Calculations on TiAl(101) on an AlF3(10−10) substrate with r2SCAN+rVV10 yield an interfacial spacing d of 1.77 Å.

Calculations on CuAu(101) on an anatase-type TiO2(001) substrate with r2SCAN+rVV10 yield an interfacial spacing d of 1.59 Å.

With r2SCAN+rVV10, we obtain for Al3Sc(111) on BeAl2O4(100) (olivine structure) an interfacial spacing d of 1.86 Å.

With r2SCAN+rVV10, we obtain for Pt(111) on a corundum-type In2O3(0001) substrate an interfacial spacing d of 2.23 Å.

Calculations on Pt(001) on PtSi(011) (MnP structure) with r2SCAN+rVV10 yield an interfacial spacing d of 1.37 Å.

Calculations on Pt3Sn(111) on a Pb-ended PbTiO3(100) substrate with r2SCAN+rVV10 yield an interfacial spacing d of 2.75 Å.

Calculations on Al(001) on an YOF(0001) substrate with r2SCAN+rVV10 yield an interfacial spacing d of 2.19 Å.

Calculations on Ni(001) on TiO2(110) (rutile structure) with r2SCAN+rVV10 yield an interfacial spacing d of 1.37 Å.

Calculations on Ta(110) on Li3PO4(010) (lithiophosphate structure) with r2SCAN+rVV10 yield an interfacial spacing d of 2.36 Å.

Calculations on Pt(001) on a La2SiO5(−101) substrate with r2SCAN+rVV10 yield an interfacial spacing d of 1.88 Å.

With r2SCAN+rVV10, we obtain for Rh(001) on CaTiO3(100) (orthorhombic perovskite structure) an interfacial spacing d of 1.83 Å.

With r2SCAN+rVV10, we obtain for Bi(0001) on a GaN(11−20) substrate an interfacial spacing d of 2.40 Å.

Calculations on AgMg(110) on a diamond-type C(111) substrate with r2SCAN+rVV10 yield an interfacial spacing d of 2.51 Å.

With r2SCAN+rVV10, we obtain for Rh(111) on Al2O3(01−12) (corundum structure) an interfacial spacing d of 2.06 Å.

With r2SCAN+rVV10, we obtain for Co(0001) on LaScO3(001) (orthorhombic perovskite structure) an interfacial spacing d of 1.73 Å.

Calculations on Pt(001) on MoN-ended MoN(11−20) (δ-MoN structure) with r2SCAN+rVV10 yield an interfacial spacing d of 1.95 Å.

With r2SCAN+rVV10, we obtain for Hf(0001) on Li2O(110) (antifluorite structure) an interfacial spacing d of 2.25 Å.

With r2SCAN+rVV10, we obtain for Ru(0001) on N-ended Ta2N(0001) (ε-Fe2N structure) an interfacial spacing d of 1.51 Å.

Calculations on Ag(111) on an YAlO3(100) substrate with r2SCAN+rVV10 yield an interfacial spacing d of 2.28 Å.

With r2SCAN+rVV10, we obtain for Ta(110) on a Mg-ended KMgF3(001) substrate an interfacial spacing d of 2.35 Å.

Calculations on Al3Sc(111) on an AlF3(10−10) substrate with r2SCAN+rVV10 yield an interfacial spacing d of 1.78 Å.

Calculations on Rh(001) on a tetragonal zirconia-type HfO2(001) substrate with r2SCAN+rVV10 yield an interfacial spacing d of 1.71 Å.

With r2SCAN+rVV10, we obtain for Nb(110) on a Si-ended RuSi(111) substrate an interfacial spacing d of 1.82 Å.

Calculations on TiN(001) on a LaAlO3(10−14) substrate with r2SCAN+rVV10 yield an interfacial spacing d of 2.00 Å.